First-principles data

| Formula | Space group | Case | Method | Remark | Result | experiment |
|---|---|---|---|---|---|---|
| AlMnBiO₅ | Pbam | - | r2SCAN+U | - | max. atomic moment 2.58 μ_B; magnetisation μ0M 0.00 T; lowest energy among non-FM spin configurations, referenced to FM -16 meV per magnetic atom | - |
| Cr2TeO6 | P42/mnm | - | Boltzmann equation in r2SCAN+U | - | off-diagonal share of the phonon thermal conductivity at room temperature in an r2SCAN+U BTE calculation 0.79 %; mean phonon Γ/ω at room temperature (r2SCAN+U BTE) 0.53 % | - |
| Mn₃Na₂O₇ | P1̄ | - | r2SCAN+U | - | MFP above which phonons contribute half of κL at room temperature from the Boltzmann transport equation with r²SCAN+U 49.8 nm; relative weight of four-phonon processes in the scattering of heat-conducting phonons at room temperature (r2SCAN+U Boltzmann transport) 7.4 % | - |
| YCoGa2 | Cmmm | - | DFT-r2SCAN | - | solar-weighted absorptance of a planar surface 42 %; T_vis (daylight, 10 nm thick film) 34 %; LSPR quality factor −ε′/ε″ (λ = 633 nm) 0.36; spectral reflectance at 633 nm 59 %; average interband ε2 from 800 to 2500 nm 47.5; average 700–1350 nm optical absorption per particle volume for a small spherical nanoparticle in water 4.5 μm² per μm³ | - |
| PdLu₂Si₃ | Pmm2 | - | DFT-r2SCAN | - | K0 108 GPa | - |
| zinc-blende beryllium telluride | - | - | Boltzmann equation in r2SCAN | - | relative coherence contribution to the lattice thermal conductivity at room temperature (BTE, r2SCAN) 0.23 %; κL anisotropy (max/min) at room temperature from the r²SCAN phonon BTE 1.00; lowest directional κL at room temperature (r2SCAN, phonon BTE) 77.62 W/m·K; average frequency-normalised phonon linewidth at room temperature (Boltzmann transport, r2SCAN) 0.23 %; directionally averaged lattice contribution to the thermal conductivity at room temperature (DFT, r2SCAN) 77.6 W/m·K | - |
| pyrochlore La2Ti2O7 | Fd-3m | - | DFT-HSE06 | without LO-TO splitting | top zone-centre optical mode 733 cm^-1 | - |
| Hg₂Sr₃ (201) surface | P4/mbm | - | DFT-r2SCAN | - | work function φ 2.74 eV | - |
| ZrCu₂Sr₂S₅ | C2/m | - | r2SCAN+rVV10 | - | K0 66 GPa | - |
| Al₄ZnBa₃ (100) surface | Pmmn | - | DFT-r2SCAN | - | work function φ 2.82 eV | - |
| olivine-type Mg₂SiSe₄ | - | - | DFT-r2SCAN | - | net magnetic moment μ 0.00 μB/atom | - |
| Ga₂Y₄O (101̄) surface | P2₁/m | - | DFT-r2SCAN | - | work function φ 3.54 eV | - |
| Bi₂SrTe₄ | R3̄m | - | r2SCAN+rVV10 | - | rigidity modulus 19 GPa; elastic modulus 46 GPa | - |
| ZnCu₃Ti | Cmcm | - | DFT-r2SCAN | - | formation enthalpy -0.13 eV atom⁻¹ | - |
| Ir₂Hf | I4₁/amd | - | DFT-r2SCAN | - | volumetric mass density 19.52 g cm⁻³; formation energy with respect to competing phases -7 meV/atom; atomisation energy per atom 7.79 eV atom⁻¹; DOS at EF 0.54 per eV per atom | - |
| zinc-blende CdTe | F-43m | temperature: 300 | DFT-HSE06 | - | largest eigenvalue of the κl tensor at room temperature (HSE06 + BTE) 6.84 W/m·K; average isotopically pure lattice thermal conductivity at room temperature (BTE, HSE06) 6.97 W/m·K; fractional four-phonon scattering rate Γ4/Γ_tot of heat-carrying phonons at room temperature from the HSE06 Boltzmann transport equation (BTE) 23.4 %; HSE06 BTE mean free path Λ50 at 50% thermal conductivity accumulation at room temperature 184.6 nm; lattice thermal conductivity along the a axis at room temperature from the Boltzmann transport equation with HSE06 6.84 W/m·K; κph,b (300 K, HSE06 BTE) 6.84 W/m·K | thermal conductivity = 0.06 W/(cm K) (298 K, approximate value) |
| YSiH | Cmcm | - | DFT-r2SCAN | - | formation enthalpy -0.78 eV atom⁻¹ | - |
| Nb₃C₂ | R3̄m | spin-orbit: if heavy | DFT-r2SCAN | - | r2SCAN resistivity of a square wire of width 8 nm at room temperature, including any spin-orbit correction 28.8 μΩ cm | - |
| CsTbCdSe3 | Cmcm | - | DFT-HSE06 | 4f levels left out | calculated energy gap 3.06 eV | band gap = 2.6 eV (single crystal, (001) face) |
| La2SnO | P4/nmm | - | DFT-r2SCAN | without scattering by electrons; metallic, and in good metals electrons carry most of the heat; the lattice part leaves out scattering by electrons, so may be too high | aa component of the lattice thermal conductivity tensor at room temperature (BTE with r2SCAN force constants) 8.07 W/m·K; lattice thermal conductivity along the b axis at room temperature (BTE, r2SCAN) 8.07 W/m·K; lattice thermal conductivity along [001] at room temperature obtained by solving the BTE with r2SCAN force constants 3.27 W/m·K; κL (avg., isotopically pure, 300 K, r2SCAN-BTE) 6.58 W/m·K; maximum directional lattice thermal conductivity at room temperature from the Boltzmann transport equation with r2SCAN 8.07 W/m·K | - |
| CBTSe | Ama2 | - | r2SCAN+rVV10 | - | aa component of the lattice thermal conductivity tensor at room temperature (BTE with r2SCAN force constants) 1.34 W/m·K; lattice thermal conductivity along the b axis at room temperature (BTE, r2SCAN) 1.08 W/m·K; lattice thermal conductivity along [001] at room temperature obtained by solving the BTE with r2SCAN force constants 1.55 W/m·K; MFP below which phonons contribute 50% of κ_lat at room temperature (r²SCAN, BTE) 41.2 nm; κL (avg., isotopically pure, 300 K, r2SCAN-BTE) 1.33 W/m·K; 4ph scattering rate Γ_4ph normalised by the total rate for heat-carrying modes at room temperature (BTE with r2SCAN force constants) 7.6 % | - |
| normal spinel magnesium aluminate | - | - | a photodiode's simulation (drift-diffusion, with HSE06's gap and AMSET on r2SCAN's bands) | for evenly absorbed light, since the calculation absorbs none | PD bandwidth 1.80 GHz; photodiode saturation current density 393.1 A/cm² | - |
| La₂GeAs | Cmcm | - | DFT-r2SCAN | - | formation enthalpy -1.37 eV atom⁻¹ | - |
| V₂CAs MAX phase | - | - | DFT-r2SCAN | - | K0 215 GPa | - |
| La2Zr2O5S2 | I4/mmm | - | DFT-r2SCAN | - | rigidity modulus 53 GPa; elastic modulus 139 GPa | - |
| Sr2Ga2TaSbO10 | P2/c | - | DFT-r2SCAN | - | rigidity modulus 39 GPa; elastic modulus 106 GPa | - |
| copper magnesium tin selenide | I4̄ | - | r2SCAN+rVV10 | - | aa component of the lattice thermal conductivity tensor at room temperature (BTE with r2SCAN force constants) 4.62 W/m·K; lattice thermal conductivity along the b axis at room temperature (BTE, r2SCAN) 4.62 W/m·K; lattice thermal conductivity along [001] at room temperature obtained by solving the BTE with r2SCAN force constants 4.72 W/m·K; MFP below which phonons contribute 50% of κ_lat at room temperature (r²SCAN, BTE) 161.7 nm; κL (avg., isotopically pure, 300 K, r2SCAN-BTE) 4.70 W/m·K; 4ph scattering rate Γ_4ph normalised by the total rate for heat-carrying modes at room temperature (BTE with r2SCAN force constants) 17.3 % | - |
| CdCuAgSiS₄ | I4̄ | - | DFT-r2SCAN | - | average volume per atom 20.5 Å³/atom | - |
| Ti2Ge3 | Cmce | (101) surface | DFT-r2SCAN | - | surface formation energy 1.25 J/m2 | - |
| calcium titanate (112̄0) surface | R3̄c | - | DFT-r2SCAN | - | surface formation energy 1.21 J/m2 | - |
| RuNb | P4/mmm | start: r²SCAN | G0W0 from r2SCAN | - | G0W0 quasiparticle lifetime of electrons 2 eV above the Fermi level 3.3 fs; G0W0 electron inelastic mean free path at 2 eV 2.1 nm; G0W0 hole lifetime at 2 eV 10.6 fs; G0W0 hole inelastic mean free path at 2 eV 5.7 nm; G0W0 electron inelastic mean free path at 5 eV 1.1 nm | - |
| BeCd₃Se₄ | P4̄3m | - | DFT-HSE06 | - | lattice thermal conductivity along the a axis at room temperature from the Boltzmann transport equation with HSE06 6.10 W/m·K; κph,b (300 K, HSE06 BTE) 6.10 W/m·K; HSE06 lattice thermal conductivity κ_lat in the c direction at room temperature from the phonon Boltzmann equation 6.10 W/m·K; HSE06 BTE mean free path Λ50 at 50% thermal conductivity accumulation at room temperature 78.8 nm; average isotopically pure lattice thermal conductivity at room temperature (BTE, HSE06) 6.33 W/m·K; fractional four-phonon scattering rate Γ4/Γ_tot of heat-carrying phonons at room temperature from the HSE06 Boltzmann transport equation (BTE) 17.6 % | - |